Simulation summary

Formula; Symmetry; System; Method; Remark; Result
GaN2OP; #8; (001) in-plane biaxial strain of +3%, no out-of-plane cell relaxation; SevenNet-0 (machine-learned potential); -; "total energy per atom referenced to zero strain 21.70 meV atom⁻¹; avg. in-plane stress (+ = tension) 8.709 GPa"
CdPb3Se3Te; #8; constrained to the Pb3GeTeSe3 lattice; optB88-vdW; -; near-Fermi-level density of states (DOS, window half-width ≈ 0.2 eV) 0.036 states/eV per atom
SSeTi; -; 2D sheet, constrained to the ZrSSe lattice; GGA-PBEsol; without LO-TO splitting; top zone-centre optical mode 300 cm^-1
O2SeY2; #164; uniaxial strain ∥ [0001]: +2%; GGA-PBE; -; me* 0.64 m_0
GeS6SiSn; #3; -; GGA-PBEsol; -; me* 0.22 m_0
lithium tungsten oxide Li6WO6; #148; -; r²SCAN; -; theoretical direct band gap 3.708 eV
titanium iron arsenide TiFeAs; #189; -; GGA-PBE; -; "near-Fermi-level density of states (DOS, window half-width ≈ 0.2 eV) 0.622 states/eV per atom; near-EF spin polarization -23.24 %; largest atomic spin magnetic moment 1.409 μ_B"
hexagonal graphite (C); -; +2% (0001) biaxial strain; LDA; -; "total energy per atom referenced to zero strain 26.59 meV atom⁻¹; avg. in-plane stress (+ = tension) 23.86 GPa"
gallium aluminum selenide GaAlSe3; #148; -; GGA-PBE; -; "density 5.098 g cm⁻³; mean nearest-neighbour (NN) spacing 2.545 Å; lattice parameter along the a axis 6.525 Å; c lattice constant 17.68 Å; Se-site bond length averaged over the 4 nearest neighbours 2.618 Å"
Na3LiO2; Pn-3m; -; MACE-MPA-0 (machine-learned potential); -; ΔHf -1.4 eV/atom
intermetallic Fe2Cu5Al; #55; -; GGA-PBE; -; magnetic moment 0.0 Bohr magnetons per atom
gallium selenide GaSe; #140; uniaxial strain ∥ [110]: -1.2%; LDA; -; "total energy per atom referenced to zero strain 0.709 meV atom⁻¹; uniaxial tensile stress (negative in compression) -0.775 GPa"
CMo2N4Nb3; #38; -; WC; -; near-Fermi-level density of states (DOS, window half-width ≈ 0.2 eV) 0.208 states/eV per atom
bismuth vanadium carbide BiVC2; #186; -; PBE+D3(BJ); without LO-TO splitting; top zone-centre optical mode 726 cm^-1
VPt2Se4Te2; C2/m; +1.6% uniaxial strain along [010]; PBE+D3(BJ); -; cell volume per atom 22 Å³/atom
cobalt telluride CoTe; #194; +1.5% (0001) biaxial strain; GGA-PBE; -; lowest optical-branch frequency at the BZ center (negative for an imaginary mode) 70.87 cm^-1